gas-phase dissociation P(NMe2)2⁻ → P(NMe2) + NMe2⁻
functional: ωB97M-V//ωB97X-D3(BJ)
remark: not checked against measurements
fragmentation energy at 0 K: 2.86 eV

amorphous SiO2 with 4.1 OH per nm², reaction O-SiH2(NEt2)* → O-SiH2(NHEt)* + CH2=CH2 (alkene elimination; following O-H* + SiH2(NEt2)2 → O-SiH2(NEt2)* + HNEt2; the grafted Si is bonded to one O of the surface), 1.45 nm² cell
functional: transition-state theory on RPBE//r2SCAN+rVV10
remark: not checked against measurements; one patch of a glass that a learned potential made
base-10 logarithm of the barrier-crossing rate constant in s⁻¹ at 100 °C: -8.4
base-10 logarithm of the barrier-crossing rate constant in s⁻¹ at 200 °C: -3.8
base-10 logarithm of the barrier-crossing rate constant in s⁻¹ at 300 °C: -0.9
base-10 logarithm of the barrier-crossing rate constant in s⁻¹ at 400 °C: 1.2